First-principles data

1. V3WC4 [Pm-3m], interstitial H: r²SCAN H-induced change in net cell magnetic moment (one atom added) 0.00 Bohr magnetons
2. Ir3ZnGa2 [P-3m1], interstitial H: revTPSS H-induced change in net cell magnetic moment (one atom added) 0.00 Bohr magnetons
3. KIn4 [I4/mmm], interstitial H: r²SCAN H-induced change in net cell magnetic moment (one atom added) 0.00 Bohr magnetons
4. wurtzite-derived orthorhombic N2SnZn [No. 33], H at an interstitial site: r²SCAN H-induced change in net cell magnetic moment (one atom added) 0.00 Bohr magnetons
5. HfMnRh2 [Fm-3m], interstitial H: r²SCAN H-induced change in net cell magnetic moment (one atom added) -0.02 Bohr magnetons, net magnetic moment reduction caused by one added H atom 0.02 Bohr magnetons
6. Be3Co2 [No. 166], H at an interstitial site: r²SCAN H-induced change in net cell magnetic moment (one atom added) 0.69 Bohr magnetons
7. Ga3Zr [No. 221], H at an interstitial site: revTPSS H-induced change in net cell magnetic moment (one atom added) 0.00 Bohr magnetons
8. Ga2InNi3 [No. 191], H at an interstitial site: r²SCAN H-induced change in net cell magnetic moment (one atom added) 0.00 Bohr magnetons
9. BaSrBi6 [Fm-3m], interstitial H: r²SCAN+rVV10 H-induced change in net cell magnetic moment (one atom added) 0.00 Bohr magnetons
10. In3Lu [No. 221], H at an interstitial site: MS2 H-induced change in net cell magnetic moment (one atom added) 0.00 Bohr magnetons
11. W4CoNiB4 [Pmmm], interstitial H: r²SCAN H-induced change in net cell magnetic moment (one atom added) 0.00 Bohr magnetons
12. Co8Fe3Si5 [No. 221], H at an interstitial site: r²SCAN H-induced change in net cell magnetic moment (one atom added) -0.89 Bohr magnetons